Simulation summary

rev-vdW-DF2 predicts that Al(CH₃)₃* dissociation into Al(CH₃)₂* and CH₃* on O-precovered Mo(110) (6.2 O/nm²) (in-plane cell area 1.12 nm²) (remark: this method missed its lab check on clean surfaces' barriers; an adsorbed state may be short-lived) has an activation barrier relative to the adsorbed reactant of 0.05 eV.

RPBE//rev-vdW-DF2 predicts that SiH₂Cl₂(ads) → SiH₂Cl(ads) + Cl(ads) on WSi₂(112) (tetragonal, Si termination, Br precoverage 6.4 nm⁻²) (in-plane cell area 1.24 nm²) (remark: the surface itself rearranges; an adsorbed state may be short-lived; the layer has a lower arrangement that the search missed; the reactant is unbound in this method, so this means little) has an activation barrier relative to the adsorbed reactant of 2.87 eV.

rev-vdW-DF2 gives the reaction Ti(CH3)2Cp2* → Ti(CH3)2(Cp)* + (Cp)* on Si-terminated C54-TiSi2(111) precovered with 13.2 H per nm² (in-plane cell area 1.82 nm²) (remark: this method missed its lab check on clean surfaces' barriers; the surface itself rearranges; the layer rearranges into a lower form than its reference; the layer has a lower arrangement that the search missed; counts from the reactant's rearranged layer; the top may be too high, as its layer is in a higher form than the reactant's; the search may have missed a lower arrangement of the layer; may include a further rebuilding of the surface; a lower path may have been missed) an activation barrier relative to the adsorbed reactant of 1.87 eV.

r²SCAN+rVV10//rev-vdW-DF2 gives the reaction IrO(cod)* → Ir(cod)* + O* on Ir(100) (cod: 1,5-cyclooctadiene) (remark: the same calculation in rev-vdW-DF2 missed its lab check) an activation barrier relative to the adsorbed reactant of 0.46 eV.

RPBE//rev-vdW-DF2 predicts that the dissociation RuO₄* → RuO₃* + O* on the mixed Ru/Si-terminated RuSi(110) surface (CsCl structure) precovered with 4.1 N(CH₃)₂ per nm² (in-plane cell area 0.97 nm²) (remark: the surface itself rearranges; the layer rearranges into a higher form than its reference, and a lower one may exist; an adsorbed state may be short-lived; only an estimate, as no saddle converged) has an activation barrier relative to the adsorbed reactant of 1.19 eV.

optB88-vdW//rev-vdW-DF2 predicts that the reaction CH2NH2* → CH2* + NH2* on Al/Cu-terminated θ-CuAl2(101) (remark: the same calculation in rev-vdW-DF2 missed its lab check) has an activation barrier relative to the adsorbed reactant of 1.31 eV.

optB88-vdW//rev-vdW-DF2 gives SiH₃CH₃* dissociation to SiH₂CH₃* and H* on the Ni/Si-terminated NiSi(111) surface at a preadsorbed Cl coverage of 6.9 nm⁻² (in-plane cell area 1.16 nm²) (remark: the same calculation in rev-vdW-DF2 missed its lab check on clean surfaces' barriers; the saddle has no imaginary mode on a rigid slab; the surface itself rearranges) an activation barrier relative to the adsorbed reactant of 0.63 eV.

optB88-vdW//rev-vdW-DF2 predicts that the reaction CCHCHCHCCHCHC* → CHCHCCHCHCHC* + C* on Pt(111) (remark: the same calculation in rev-vdW-DF2 missed its lab check) has an activation barrier relative to the adsorbed reactant of 1.45 eV.

r²SCAN+rVV10//rev-vdW-DF2 predicts that the reaction Hf(MeCp)(NH2)* → Hf(MeCp)* + NH2* on Hf/N-terminated HfN(100) (remark: the same calculation in rev-vdW-DF2 missed its lab check) has an activation barrier relative to the adsorbed reactant of 1.46 eV.

optB88-vdW//rev-vdW-DF2 predicts that SiHBr(ads) → SiBr(ads) + H(ads) on HfSi(210) (Si termination, b < c < a setting) (remark: the same calculation in rev-vdW-DF2 missed its lab check) has an activation barrier relative to the adsorbed reactant of 0.44 eV.

rev-vdW-DF2 predicts that RhF₆(ads) → RhF₅(ads) + F(ads) on Si-terminated RhSi(011), MnP structure with axes b < a < c, at an Cl precoverage of 7.6 nm⁻² (in-plane cell area 1.58 nm²) (remark: this method missed its lab check on clean surfaces' barriers; the layer rearranges into a higher form than its reference, and a lower one may exist; an adsorbed state may be short-lived; it may split as it lands) has an activation barrier relative to the adsorbed reactant of 0.24 eV.

optB88-vdW//rev-vdW-DF2 predicts that H abstraction from adsorbed SiH₃N(C(CH₃)(NCH₃))(CH₃), giving SiH₂N(C(CH₃)(NCH₃))(CH₃)* and H*, on Sc/Si-terminated ScSi(010) (axes c < a < b) (remark: the same calculation in rev-vdW-DF2 missed its lab check; it probably has a faster way to split) has an activation barrier relative to the adsorbed reactant of 0.29 eV and an E_a,app (from the gas-phase reactant) of -2.17 eV.

optB88-vdW//rev-vdW-DF2 predicts that the splitting of surface-bound Al(CH₃)₂Cl into surface-bound Al(CH₃)₂ and Cl on the Al/Rh-terminated (110) face of RhAl already carrying 7.9 CH₃ adsorbates per square nanometer (in-plane cell area 1.01 nm²) (remark: the same calculation in rev-vdW-DF2 missed its lab check on clean surfaces' barriers; the saddle has no imaginary mode on a rigid slab; the layer rearranges into a higher form than its reference, and a lower one may exist) has an activation barrier relative to the adsorbed reactant of 2.31 eV and an E_a,app (from the gas-phase reactant) of 1.60 eV.

optB88-vdW//rev-vdW-DF2 predicts that the reaction Ru(dmbd)(CO)3* → Ru(dmbd)(CO)2* + CO* on Ru(10-15) precovered with 5.9 O per nm² (1.69 nm² cell, dmbd: 2,3-dimethylbutadiene) (remark: the same calculation in rev-vdW-DF2 missed its lab check on clean surfaces' barriers; the search may have missed a lower arrangement of the layer) has an activation barrier relative to the adsorbed reactant of 0.12 eV and an E_a,app (from the gas-phase reactant) of -3.01 eV.

r²SCAN+rVV10//rev-vdW-DF2 gives the reaction AlHF* → AlH* + F* on Al/Ru-terminated RuAl(110) (remark: the same calculation in rev-vdW-DF2 missed its lab check; the slab's lower magnetic state isn't used; the top lies below the separated reactants or products) an activation barrier relative to the adsorbed reactant of 1.43 eV.

optB88-vdW//rev-vdW-DF2 predicts that the reaction SiHCl3* → SiHCl2* + Cl* on Si-terminated TaSi2(10-12) precovered with 7.9 CH3O per nm² (1.53 nm² cell) (remark: the same calculation in rev-vdW-DF2 missed its lab check on clean surfaces' barriers; the surface itself rearranges; the layer rearranges into a lower form than its reference; an adsorbed state may be short-lived; the layer has a lower arrangement that the search missed; counts from the reactant's rearranged layer; the top may be too high, as its layer is in a higher form than the reactant's; the search may have missed a lower arrangement of the layer; may include a further rebuilding of the surface; the barrier may be too low, as DFT didn't follow the whole path) has an activation barrier relative to the adsorbed reactant of 0.85 eV.